With r²SCAN+D3(BJ), we obtain for C32H34N2O2S2 [P-1] (at 1.5 GPa) (remark: doubtful) a hole mass (harmonic mean over directions) of 7.202 m_e.